Relaxed structures from a DFT study of interstitial N near the interface of SiO2 on Si3N4

They can include metastable forms and reference structures, such as a clean host or a free molecule. Learned potentials proposed many of the starting structures, and made any amorphous part.

A periodic cell (H11N82O75Si97, charge -3), relaxed in r2SCAN:
265
Lattice="11.3 0 0 0 11.3 0 0.0291 0.0511 25.4063" pbc="T T T"
O 6.31 10.114 0.104
Si 6.867 8.585 0.214
N 1.801 6.433 0.317
Si 3.22 9.715 0.275
O 9.006 5.892 0.359
N 10.732 7.845 0.433
O 10.492 10.564 0.352
Si 9.659 2.232 0.689
O 4.982 5.914 0.818
N 4.191 8.35 0.795
O 11.121 2.92 0.886
N 1.684 9.252 0.854
Si 1.184 1.983 1.031
Si 6.123 4.802 1.116
N 3.799 11.131 1.051
N 8.34 3.093 1.287
Si 3.496 3.806 1.319
Si 5.533 10.903 1.251
Si 10.027 6.596 1.408
N 6.301 1.03 1.591
O 2.583 2.508 1.649
N 5.106 3.502 1.731
N 6.645 7.943 1.808
N 9.292 0.865 1.855
Si 10.643 11.115 1.911
N 11.23 5.491 1.983
Si 1.553 6.118 1.951
Si 7.803 1.592 2.077
N 0.696 0.876 2.214
N 2.736 4.943 2.317
N 7.134 5.277 2.442
Si 5.051 8.404 2.36
Si 1.341 9.185 2.568
Si 5.55 2.143 2.717
Si 8.074 3.888 2.804
N 5.233 10.049 2.764
N 9.187 7.104 2.89
N 11.018 9.755 2.868
Si 3.784 11.017 2.867
Si 7.433 6.928 2.954
N 1.526 7.535 3.047
H 10.308 9.036 2.962
N 7.104 2.541 3.402
Si 11.021 4.619 3.453
H 3.684 6.869 3.5
N 2.414 10.186 3.493
N 4.344 1.258 3.606
N 0.921 3.431 3.73
N 9.531 3.854 3.722
N 4.457 7.489 3.689
Si 0.752 1.7 3.845
Si 2.427 4.248 3.854
H 9.767 1.844 4.167
N 10.531 1.281 4.5
Si 9.726 6.738 4.543
N 11.228 6.01 4.615
N 6.894 7.388 4.569
N 2.485 5.684 4.708
Si 1.413 6.935 4.723
N 2.025 1.154 4.876
N 3.487 3.538 4.98
Si 3.586 1.873 5.105
N 8.526 5.569 5.135
Si 1.958 10.73 5.112
H 7.49 2.446 5.242
Si 5.312 7.227 5.168
Si 9.109 4.022 5.463
N 0.416 10.446 5.723
N 9.349 7.817 5.837
Si 10.389 0.358 5.893
Si 7.87 6.877 5.923
N 8.174 2.695 5.96
Si 3.366 5.014 5.965
N 4.934 5.683 5.998
N 1.93 7.732 6.184
N 3.178 10.171 6.191
H 5.665 10.729 6.23
N 9.037 10.704 6.336
H 10.986 4.942 6.356
N 5.157 8.306 6.538
N 4.289 1.55 6.634
N 10.308 4.234 6.608
Si 3.441 8.563 6.787
Si 9.424 9.104 6.94
Si 4.433 11.139 6.903
N 2.312 5.207 7.347
N 10.854 0.864 7.429
Si 5.883 5.283 7.412
N 7.084 6.579 7.378
Si 0.476 10.666 7.448
Si 7.581 2.479 7.57
N 6.181 3.57 7.579
Si 1.883 6.844 7.752
N 7.824 9.169 7.786
Si 8.13 10.918 7.84
N 6.921 0.857 7.879
Si 6.436 8.168 7.859
Si 4.784 2.585 8.046
N 10.878 9.303 7.992
N 1.74 0.204 8.226
Si 10.373 3.75 8.225
N 0.695 3.114 8.274
N 3.242 7.738 8.3
N 9.027 2.712 8.523
Si 0.631 1.465 8.634
Si 2.039 4.061 8.609
N 4.378 10.798 8.589
N 3.393 3.146 8.83
N 4.979 5.574 8.805
N 0.665 7.034 8.957
Si 5.757 0.38 9.194
N 8.983 11.218 9.297
Si 4.381 7.051 9.418
N 5.729 8.143 9.44
Si 0.358 8.688 9.408
N 10.296 4.899 9.487
Si 2.767 10.979 9.499
N 5.277 1.92 9.604
H 5.265 4.971 9.567
Si 9.478 1.542 9.744
H 9.41 4.942 9.97
N 1.772 9.616 10.004
N 1.745 4.867 10.093
N 11.164 1.4 10.199
Si 0.293 5.785 10.158
N 6.526 10.662 10.285
Si 3.734 2.282 10.376
N 2.835 0.915 10.614
Si 8.069 11.259 10.747
Si 5.966 9.13 10.832
N 10.916 8.812 10.943
N 8.336 1.675 11.002
N 3.898 6.525 10.966
H 8.825 7.147 10.975
Si 2.974 5.05 11.253
N 3.742 3.542 11.609
Si 1.134 9.449 11.623
N 11.167 6.314 11.75
Si 9.986 7.617 11.749
Si 0.436 1.172 11.898
O 7.155 8.816 11.929
N 4.592 9.06 11.854
Si 3.712 7.639 12.273
N 8.635 10.925 12.345
N 2.014 8.091 12.411
N 0.765 10.862 12.514
Si 8.824 1.375 12.63
O 2.288 5.542 12.636
N 10.396 1.849 12.814
O 1.399 2.116 12.834
Si 1.131 6.647 12.878
O 5.562 4.698 13.002
Si 7.414 10.026 13.039
N 6.001 11.094 13.039
Si 4.596 10.144 13.239
O 3.128 10.687 13.169
Si 4.334 3.601 13.265
N 9.592 8.131 13.338
O 7.672 1.85 13.692
H 10.259 8.837 13.657
O 5.024 2.231 13.775
N 4.542 7.033 13.765
Si 5.904 5.966 13.94
O 7.348 6.769 13.903
Si 6.228 1.193 14.011
Si 0.164 2.596 14.013
O 0.502 4.265 14.01
Si 1.731 10.766 14.047
O 3.3 4.097 14.463
O 0.775 6.814 14.46
Si 8.355 7.931 14.502
O 0.927 9.362 14.564
N 7.555 9.459 14.658
N 4.847 9.52 14.855
Si 1.757 4.035 15.076
O 10.228 2.382 15.176
Si 4.356 7.95 15.219
O 1.327 2.523 15.348
N 2.193 0.175 15.412
O 6.072 5.207 15.378
Si 1.282 8.048 15.399
O 6.263 0.515 15.509
Si 6.245 10.167 15.608
O 2.848 7.852 15.736
O 9.007 7.685 15.973
O 5.328 7.389 16.423
O 1.449 4.874 16.488
Si 10.417 1.967 16.7
Si 6.101 6.008 16.766
Si 1.628 0.389 16.908
O 10.15 5.572 16.921
O 0.631 8.057 16.894
O 0.018 0.687 17.078
O 8.887 1.611 17.166
O 6.223 9.87 17.218
Si 9.09 6.72 17.264
Si 0.124 4.713 17.443
O 7.563 6.2 17.43
O 10.924 3.204 17.642
O 5.327 5.09 17.812
O 1.89 10.293 17.808
O 2.377 1.53 17.882
Si 1.071 8.989 18.162
O 4.771 2.688 18.28
Si 8.028 1.765 18.481
O 7.31 3.232 18.539
Si 5.856 10.741 18.534
O 4.388 0.079 18.578
O 6.891 0.653 18.633
Si 3.721 1.545 18.724
Si 5.815 3.835 18.691
O 9.485 7.374 18.721
O 10.967 9.505 18.803
O 0.392 5.261 18.96
O 1.9 8.068 19.246
Si 9.842 8.694 19.587
O 8.999 1.475 19.751
O 8.467 9.502 19.8
O 5.958 9.848 19.907
O 5.764 4.482 20.181
O 3.791 6.413 20.242
O 3.52 1.933 20.308
Si 0.576 4.926 20.515
Si 2.438 7.28 20.538
O 1.597 3.68 20.628
Si 7.267 9.78 20.847
Si 4.791 5.42 21.06
O 1.29 6.268 21.127
O 10.456 8.605 21.117
Si 8.903 0.908 21.246
Si 2.93 3.057 21.282
O 10.505 4.487 21.333
O 7.604 11.237 21.533
O 10.183 11.276 21.595
O 2.867 8.339 21.718
O 3.87 4.295 21.795
O 5.719 6.318 22.042
O 7.124 8.595 21.961
O 8.89 2.292 22.112
Si 10.784 9.868 22.108
O 1.079 10.158 22.288
Si 9.958 3.459 22.493
O 2.539 2.297 22.647
Si 6.735 7.284 22.85
Si 2.165 9.138 22.92
O 11.222 2.621 23.032
O 8.058 6.421 23.265
O 10.132 9.443 23.522
Si 1.393 2.841 23.619
O 9.274 4.243 23.744
O 1.476 4.519 23.725
O 1.256 8.101 23.78
O 3.675 6.485 23.99
O 3.193 9.788 24.022
N 6.092 7.729 24.38
Si 8.31 5.328 24.452
Si 2.536 5.439 24.557
H 9.534 1.755 24.744
O 1.55 1.822 24.877
O 6.896 4.754 25.046
Si 4.683 7.129 25.131
Si 9.963 9.244 25.103
O 3.386 4.2 25.172
O 8.443 8.84 25.339
Si 1.083 7.962 25.373

A periodic cell (H11N82O75Si97, charge -1), relaxed in r2SCAN:
265
Lattice="11.3 0 0 0 11.3 0 0.0291 0.0511 25.4063" pbc="T T T"
O 6.302 10.156 0.131
Si 6.868 8.634 0.233
N 1.801 6.487 0.343
Si 3.209 9.743 0.306
O 10.502 10.593 0.316
O 8.999 5.913 0.35
N 10.717 7.871 0.411
Si 9.63 2.256 0.68
O 4.992 5.937 0.783
N 4.187 8.379 0.806
O 11.081 2.953 0.93
N 1.672 9.278 0.875
Si 1.15 2.02 1.048
Si 6.125 4.813 1.074
N 3.775 11.157 1.084
N 8.3 3.104 1.272
Si 3.475 3.837 1.316
Si 5.508 10.923 1.278
Si 10.016 6.62 1.397
N 6.264 1.052 1.607
O 2.561 2.538 1.644
N 5.087 3.526 1.714
N 9.26 0.872 1.818
N 6.635 7.974 1.817
Si 10.621 11.129 1.882
N 11.211 5.507 1.982
Si 1.531 6.14 1.966
Si 7.773 1.606 2.065
N 0.677 0.884 2.207
N 2.716 4.963 2.336
N 7.121 5.293 2.412
Si 5.037 8.422 2.369
Si 1.308 9.195 2.578
Si 5.517 2.17 2.719
Si 8.047 3.902 2.79
N 10.983 9.771 2.849
N 5.209 10.063 2.793
Si 7.411 6.934 2.941
N 9.167 7.118 2.884
Si 3.758 11.028 2.886
H 10.27 9.057 2.957
N 1.483 7.546 3.078
N 7.076 2.561 3.398
Si 10.994 4.604 3.435
H 3.643 6.877 3.459
N 2.39 10.183 3.509
N 4.306 1.277 3.626
N 0.893 3.415 3.729
N 9.51 3.823 3.708
N 4.423 7.478 3.674
Si 0.715 1.683 3.836
Si 2.392 4.243 3.86
H 9.724 1.814 4.107
N 10.479 1.248 4.46
Si 9.69 6.714 4.523
N 11.186 5.98 4.621
N 6.85 7.372 4.567
N 2.436 5.672 4.734
Si 1.36 6.919 4.739
N 1.966 1.125 4.904
N 3.426 3.519 5.01
Si 3.525 1.857 5.116
N 8.47 5.537 5.073
Si 5.263 7.19 5.147
Si 1.91 10.696 5.113
H 7.426 2.443 5.196
Si 9.053 3.998 5.438
N 0.351 10.376 5.692
Si 10.31 0.275 5.806
N 8.089 2.684 5.941
Si 7.824 6.823 5.898
N 9.312 7.752 5.855
Si 3.305 4.991 5.984
N 4.883 5.641 5.993
N 1.866 7.695 6.226
N 3.105 10.121 6.228
N 8.959 10.631 6.292
H 10.867 4.973 6.378
H 5.577 10.671 6.371
N 5.098 8.25 6.537
N 10.189 4.267 6.64
N 4.187 1.521 6.678
Si 3.387 8.501 6.809
Si 9.367 9.04 6.947
Si 4.314 11.116 6.952
N 10.757 0.822 7.333
N 2.256 5.175 7.385
Si 5.822 5.226 7.395
N 7.047 6.492 7.354
Si 0.391 10.61 7.409
Si 7.492 2.447 7.534
N 6.087 3.501 7.614
Si 1.824 6.81 7.785
Si 6.383 8.066 7.822
N 7.742 9.105 7.751
Si 8.009 10.847 7.759
N 6.825 0.831 7.902
N 10.824 9.267 8.027
Si 4.683 2.543 8.084
N 1.659 0.199 8.156
Si 10.265 3.763 8.242
N 0.592 3.124 8.271
N 3.205 7.668 8.33
Si 0.542 1.464 8.451
N 8.938 2.678 8.5
Si 1.948 4.048 8.64
N 4.253 10.834 8.67
N 4.919 5.491 8.791
N 3.291 3.111 8.883
N 0.633 6.997 9.027
Si 5.68 0.359 9.221
N 8.882 11.128 9.212
Si 4.327 6.95 9.443
N 5.718 8.009 9.404
H 5.228 4.889 9.545
Si 0.339 8.675 9.464
Si 2.647 10.994 9.452
Si 9.39 1.438 9.614
N 10.222 4.861 9.551
N 5.11 1.848 9.697
H 9.303 5.062 9.92
N 1.825 9.574 9.909
N 11.07 1.259 10.005
N 1.651 4.77 10.181
Si 0.227 5.752 10.218
N 6.45 10.605 10.275
Si 3.574 2.286 10.42
N 2.382 1.051 10.626
Si 5.86 9.067 10.729
Si 8.024 11.138 10.686
N 8.386 1.544 10.983
N 3.887 6.303 11.004
H 8.898 7.294 10.968
N 11.09 8.817 11.042
Si 0.628 0.878 11.425
Si 2.875 4.928 11.36
N 4.345 8.888 11.486
Si 1.666 9.371 11.623
N 3.655 3.419 11.747
N 11.129 6.273 11.838
Si 10.069 7.696 11.78
O 6.911 8.717 11.949
N 3.515 9.964 12.032
Si 3.796 7.465 12.264
N 8.544 10.739 12.284
N 2.116 7.885 12.44
N 0.98 10.787 12.389
Si 8.984 1.145 12.516
N 10.666 1.603 12.634
O 2.172 5.327 12.787
Si 1.13 6.577 12.923
O 5.599 4.716 12.962
Si 7.218 9.943 13.006
N 5.892 11.097 13.076
Si 4.488 3.543 13.293
N 9.62 8.228 13.356
Si 4.269 10.543 13.471
H 10.134 9.082 13.55
O 7.965 1.625 13.713
O 5.36 2.276 13.72
N 4.717 7.056 13.72
Si 6.046 5.953 13.91
O 7.502 6.722 13.885
O 3.072 0.229 14.026
Si 6.432 1.139 14.007
Si 1.555 10.894 13.984
O 1.179 2.977 14.137
Si 11.261 1.919 14.179
O 0.76 6.872 14.497
Si 8.386 7.978 14.5
O 3.534 3.781 14.641
N 7.419 9.409 14.638
O 1.477 9.449 14.682
O 0.546 0.532 14.806
N 4.687 9.602 14.919
Si 4.456 7.939 15.179
O 10.193 2.423 15.268
O 6.198 5.181 15.342
Si 2.171 3.282 15.392
Si 1.479 8.016 15.411
O 6.332 0.513 15.52
Si 6.169 10.171 15.639
O 2.994 7.566 15.742
O 9.048 7.837 15.979
O 2.338 1.893 16.262
O 5.565 7.441 16.299
O 1.391 4.345 16.406
Si 6.272 6.026 16.71
Si 10.164 2.101 16.848
O 10.425 5.834 16.819
O 0.802 8.237 16.866
O 8.677 1.595 17.148
Si 9.234 6.842 17.231
O 11.295 1.068 17.345
O 6.073 9.943 17.263
Si 1.601 0.942 17.39
Si 0.129 4.709 17.399
O 7.753 6.167 17.365
O 1.88 10.62 17.466
O 10.465 3.447 17.667
O 5.403 5.18 17.745
Si 1.166 9.273 18.066
O 4.618 2.821 18.344
Si 7.901 1.809 18.535
O 7.206 3.273 18.585
Si 5.772 10.777 18.619
O 6.774 0.711 18.703
Si 5.733 3.943 18.712
O 9.621 7.531 18.667
O 11.04 9.724 18.703
O 4.32 0.179 18.769
O 2.205 1.594 18.755
O 0.594 5.181 18.868
Si 3.777 1.669 19.119
O 2.049 8.445 19.185
Si 9.939 8.874 19.531
O 8.988 1.514 19.691
O 8.524 9.614 19.77
O 5.987 9.863 19.953
O 5.676 4.637 20.167
O 3.802 6.602 20.196
Si 0.716 5.016 20.469
Si 2.47 7.513 20.463
O 3.906 2.153 20.658
O 1.815 3.848 20.697
O 1.286 6.479 20.931
Si 7.336 9.869 20.856
O 10.584 8.777 21.034
Si 4.797 5.646 21.071
Si 8.935 1.013 21.226
O 10.633 4.573 21.259
O 7.634 0.05 21.503
Si 3.104 3.279 21.492
O 10.213 0.09 21.59
O 2.86 8.493 21.707
O 8.938 2.434 22.012
O 3.946 4.586 21.968
O 5.771 6.557 21.962
O 7.256 8.73 22.009
Si 10.816 9.986 22.12
Si 10.026 3.573 22.43
O 1.094 10.291 22.365
O 2.636 2.483 22.794
Si 6.794 7.417 22.864
O 11.267 2.697 22.964
Si 2.169 9.233 22.957
O 8.076 6.497 23.26
O 10.113 9.481 23.482
Si 1.381 2.948 23.667
O 9.324 4.345 23.675
O 1.426 4.629 23.751
O 1.266 8.162 23.784
O 3.665 6.559 23.993
O 3.206 9.848 24.056
Si 8.323 5.376 24.423
N 6.1 7.798 24.383
Si 2.529 5.514 24.572
H 9.544 1.821 24.713
O 1.477 1.879 24.885
O 6.91 4.778 25.003
Si 4.693 7.179 25.126
Si 9.957 9.275 25.074
O 3.351 4.25 25.172
O 8.438 8.889 25.333
Si 1.074 8.002 25.378

A periodic cell (H11N82O75Si97, charge -1), relaxed in r2SCAN:
265
Lattice="11.3 0 0 0 11.3 0 0.0291 0.0511 25.4063" pbc="T T T"
O 6.306 10.147 0.132
Si 6.879 8.628 0.238
N 1.803 6.477 0.342
Si 3.219 9.732 0.305
O 10.514 10.592 0.311
O 8.99 5.919 0.365
N 10.722 7.866 0.412
Si 9.636 2.25 0.674
O 5 5.927 0.785
N 4.192 8.369 0.811
O 11.091 2.944 0.916
N 1.678 9.27 0.87
Si 1.161 2.015 1.046
Si 6.129 4.801 1.076
N 3.78 11.15 1.083
N 8.308 3.099 1.274
Si 3.481 3.834 1.324
Si 5.513 10.916 1.278
Si 10.015 6.622 1.403
N 6.27 1.045 1.606
O 2.564 2.539 1.661
N 5.092 3.517 1.718
N 9.265 0.866 1.814
N 6.638 7.969 1.821
Si 10.627 11.127 1.877
N 11.21 5.506 1.986
Si 1.532 6.136 1.965
Si 7.779 1.6 2.064
N 0.682 0.883 2.206
N 2.721 4.965 2.338
N 7.12 5.283 2.416
Si 5.039 8.417 2.373
Si 1.311 9.191 2.573
Si 5.523 2.161 2.721
Si 8.048 3.895 2.79
N 10.987 9.769 2.844
N 5.213 10.058 2.794
Si 7.402 6.925 2.945
N 9.159 7.113 2.888
Si 3.762 11.023 2.885
H 10.273 9.057 2.955
N 1.481 7.543 3.077
N 7.083 2.553 3.399
Si 10.989 4.61 3.443
H 3.619 6.894 3.453
N 2.39 10.183 3.502
N 4.312 1.271 3.629
N 0.889 3.421 3.73
N 9.505 3.83 3.715
N 4.412 7.475 3.673
Si 0.716 1.69 3.83
Si 2.391 4.245 3.858
H 9.728 1.84 4.096
N 10.477 1.266 4.449
Si 9.671 6.714 4.526
N 11.172 5.988 4.627
N 6.826 7.359 4.567
N 2.423 5.668 4.74
Si 1.35 6.919 4.74
N 1.967 1.132 4.897
N 3.431 3.522 5.001
Si 3.528 1.86 5.114
N 8.458 5.537 5.089
Si 1.904 10.702 5.101
H 7.404 2.457 5.207
Si 5.241 7.188 5.154
Si 9.041 4 5.441
N 0.341 10.39 5.671
Si 10.303 0.294 5.791
N 9.27 7.768 5.829
Si 7.795 6.82 5.903
N 8.064 2.702 5.952
Si 3.3 4.986 5.984
N 4.867 5.648 6.022
N 1.853 7.692 6.229
N 3.087 10.125 6.224
N 8.931 10.675 6.267
H 10.885 4.951 6.354
H 5.556 10.683 6.371
N 5.071 8.258 6.536
N 10.199 4.256 6.626
N 4.176 1.531 6.685
Si 3.366 8.508 6.816
Si 9.304 9.071 6.884
Si 4.292 11.122 6.955
N 10.766 0.832 7.32
N 2.268 5.166 7.391
Si 5.791 5.252 7.443
N 7.02 6.516 7.37
Si 0.382 10.613 7.389
Si 7.474 2.467 7.548
N 6.067 3.524 7.651
N 7.708 9.14 7.721
Si 1.823 6.798 7.781
Si 6.35 8.097 7.824
Si 7.995 10.877 7.751
N 6.809 0.851 7.904
N 10.757 9.266 7.938
Si 4.669 2.544 8.103
N 1.662 0.177 8.16
Si 10.266 3.759 8.227
N 0.6 3.13 8.268
N 3.174 7.688 8.348
Si 0.564 1.465 8.429
N 8.941 2.678 8.493
Si 1.952 4.056 8.659
N 4.236 10.821 8.668
N 3.267 3.084 8.907
N 4.893 5.524 8.851
N 0.565 6.952 8.969
Si 5.668 0.359 9.221
N 8.896 11.144 9.194
Si 0.2 8.61 9.33
N 5.692 8.064 9.409
Si 4.301 6.999 9.499
Si 2.621 10.909 9.468
Si 9.423 1.441 9.598
N 10.201 4.841 9.551
H 5.23 4.937 9.606
N 5.103 1.843 9.71
N 1.613 9.563 9.886
N 11.107 1.255 9.991
H 9.342 4.813 10.081
N 1.671 4.807 10.187
Si 0.205 5.723 10.216
N 6.485 10.641 10.269
Si 3.576 2.279 10.446
N 2.436 0.965 10.683
Si 5.825 9.136 10.73
Si 8.048 11.163 10.678
N 10.834 8.71 10.909
N 8.442 1.56 10.982
N 3.842 6.45 11.079
H 8.703 7.115 11.056
N 4.206 9.131 11.222
Si 0.662 0.844 11.404
Si 2.901 5.012 11.384
Si 1.132 9.206 11.503
N 3.669 3.453 11.745
N 11.041 6.205 11.841
Si 9.912 7.552 11.776
O 6.78 8.796 12.029
Si 3.688 7.777 12.285
N 1.895 7.884 12.279
N 0.992 10.691 12.333
N 8.564 10.747 12.276
Si 9.041 1.148 12.509
N 10.736 1.557 12.622
N 3.811 9.502 12.611
O 2.131 5.333 12.794
O 5.54 4.825 12.941
Si 1.067 6.554 12.913
Si 7.228 10.009 13.044
N 5.955 11.201 13.16
Si 4.511 3.59 13.298
N 9.593 8.199 13.333
H 10.106 9.066 13.46
O 8.056 1.671 13.713
N 4.696 7.211 13.736
Si 4.44 10.559 13.707
O 5.472 2.394 13.77
Si 5.972 6.058 13.903
O 7.461 6.784 13.904
Si 1.682 10.813 13.898
O 3.154 0.247 14.002
Si 6.524 1.237 14.072
Si 0.031 1.834 14.179
O 1.188 2.956 14.157
O 0.809 6.861 14.511
Si 8.383 8.004 14.519
O 3.542 3.787 14.638
O 1.61 9.396 14.639
O 0.668 0.451 14.741
N 7.488 9.478 14.672
N 4.787 9.722 15.193
O 10.224 2.271 15.259
O 6.14 5.239 15.317
Si 4.516 8.031 15.257
Si 2.194 3.272 15.395
Si 1.543 7.997 15.424
O 6.458 0.601 15.588
O 3.058 7.604 15.823
Si 6.324 10.254 15.764
O 9.079 7.839 15.978
O 2.38 1.881 16.258
O 1.421 4.334 16.414
O 5.63 7.485 16.355
Si 6.296 6.038 16.704
O 10.463 5.834 16.824
O 0.814 8.251 16.847
Si 10.201 2.036 16.85
O 8.722 1.535 17.209
Si 9.264 6.838 17.226
O 7.795 6.139 17.331
Si 1.663 0.921 17.389
O 0.056 1.036 17.353
Si 0.147 4.687 17.392
O 6.346 10.018 17.381
O 1.935 10.6 17.476
O 10.476 3.421 17.609
O 5.451 5.184 17.753
Si 1.197 9.263 18.063
O 4.695 2.817 18.352
Si 7.97 1.841 18.596
O 7.289 3.314 18.583
O 2.274 1.582 18.746
Si 5.8 3.952 18.717
O 9.634 7.534 18.666
O 11.072 9.717 18.703
Si 5.873 10.821 18.706
O 4.392 0.174 18.755
O 6.809 0.8 18.877
O 0.591 5.129 18.877
Si 3.844 1.664 19.114
O 2.069 8.418 19.178
Si 9.969 8.871 19.535
O 9.07 1.556 19.743
O 8.561 9.618 19.8
O 6.029 9.894 20.035
O 5.729 4.638 20.177
O 3.828 6.583 20.186
Si 0.737 4.988 20.477
Si 2.494 7.489 20.455
O 3.95 2.145 20.657
O 1.841 3.825 20.704
O 1.311 6.455 20.921
Si 7.393 9.872 20.91
O 10.623 8.772 21.036
Si 4.829 5.639 21.068
Si 8.993 1.02 21.267
O 10.659 4.559 21.282
Si 3.14 3.266 21.49
O 7.707 0.046 21.56
O 10.275 0.096 21.607
O 2.883 8.465 21.704
O 3.979 4.577 21.961
O 5.785 6.569 21.961
O 7.309 8.722 22.047
O 8.963 2.43 22.071
Si 10.856 9.979 22.125
O 1.134 10.277 22.371
Si 10.059 3.569 22.463
O 2.675 2.473 22.797
Si 6.815 7.405 22.876
O 11.301 2.683 22.978
Si 2.198 9.207 22.956
O 8.087 6.469 23.264
O 10.139 9.473 23.481
Si 1.42 2.938 23.669
O 9.368 4.345 23.712
O 1.452 4.622 23.741
O 1.282 8.145 23.781
O 3.679 6.552 23.998
O 3.231 9.824 24.057
Si 8.335 5.362 24.436
N 6.116 7.785 24.392
Si 2.542 5.508 24.573
H 9.54 1.813 24.71
O 1.515 1.874 24.891
O 6.919 4.761 25.007
Si 4.705 7.171 25.131
Si 9.969 9.274 25.072
O 3.358 4.242 25.179
O 8.448 8.893 25.332
Si 1.08 7.992 25.374
